Calculated properties

Fe1 In1 O3 (space group R3̄) by r²SCAN+U -> electron band mass 4.80 m_e
Cl3 K1 Rb2 (space group Immm) by r²SCAN+rVV10 -> electron band mass 0.44 m_e
C₆H₁₆Cl₂GeP₂ (space group C2/c) by r²SCAN+rVV10 -> electron band mass 1.60 m_e
C₁₃H₉N₃O₆S₄ (space group P1̄) by r²SCAN+rVV10 -> electron band mass 22.00 m_e
Ba1 Br6 Na4 (space group Cmcm) by r²SCAN+rVV10 -> electron band mass 0.95 m_e
Ac1 Bi1 S4 Tl2 (space group P2/m) by r²SCAN+rVV10 -> electron band mass 0.25 m_e
Bi2 K1 O5 Rb3 (space group Cm) by r2SCAN meta-GGA -> electron band mass 1.40 m_e
Hf1 O8 S2 (space group Pnma) by r2SCAN meta-GGA -> electron band mass 1.60 m_e
Ge1 Mo1 O5 Sr1 (space group C2/c) by r²SCAN+U -> electron band mass 2.40 m_e
F8 Li2 Pd1 Zn1 (space group Cmmm) by r2SCAN meta-GGA -> electron band mass 8.00 m_e
Ac2 Cs3 La1 O6 (space group C2/m) by r2SCAN meta-GGA -> electron band mass 0.56 m_e
Cs2 F1 O1 Rb1 (space group Cmcm) by r²SCAN+rVV10 -> electron band mass 0.44 m_e
Gd2 O3 (space group R3̄c) by r2SCAN meta-GGA -> electron band mass 0.65 m_e
K2NiF4-type Sr₂HfO₄ by r2SCAN meta-GGA -> electron band mass 0.54 m_e
Be1 Br4 Na2 (space group Pnma) by r²SCAN+rVV10 -> electron band mass 0.35 m_e
Rb1 Sb1 Sn1 Te3 (space group P2₁/m) by r²SCAN+rVV10 -> electron band mass 0.39 m_e
O3 Sr1 Zr1 (space group C2/m) by r2SCAN meta-GGA -> electron band mass 0.54 m_e
F6 In1 Ni1 (space group P1̄) by r²SCAN+U -> electron band mass 7.00 m_e
Bi1 F1 I2 (space group Immm) by r²SCAN+rVV10 -> electron band mass 0.47 m_e
K1 Pa1 Pt1 Te3 (space group Cmcm) by r²SCAN+rVV10 -> electron band mass 18.00 m_e
SrAg2MnCl6 (space group R-3) by r²SCAN+U+rVV10 -> electron band mass 0.40 m_e
Br6 Cs1 Pr1 Sr1 (space group P3̄1c) by r²SCAN+rVV10 -> electron band mass 11.00 m_e
Mn1 O8 Ru1 Sr4 (space group Cmmm) by r²SCAN+U -> electron band mass 6.50 m_e
Br6 K1 Pd1 Tl1 (space group C2) by r²SCAN+rVV10 -> electron band mass 0.76 m_e
MgTa2Co3Sb3 (space group Cc) by r2SCAN meta-GGA -> electron band mass 1.50 m_e
Br6 Cs3 V1 (space group R3̄c) by r²SCAN+U+rVV10 -> electron band mass 29.00 m_e
Ag1 Cu1 Se3 Ti1 (space group P2₁/m) by r2SCAN meta-GGA -> electron band mass 1.70 m_e
F1 O2 Ru1 (space group Pnna) by r2SCAN meta-GGA -> electron band mass 6.30 m_e
Bi1 O3 Sr1 (space group C2/m) by r2SCAN meta-GGA -> electron band mass 0.35 m_e
Al2 O12 P3 Tl3 (space group Pnma) by r2SCAN meta-GGA -> electron band mass 0.83 m_e
Mo1 O6 Sm2 (space group C2/c) by r2SCAN meta-GGA -> electron band mass 9.50 m_e
At5 Cu1 Li4 (space group R3m) by r²SCAN+rVV10 -> electron band mass 0.22 m_e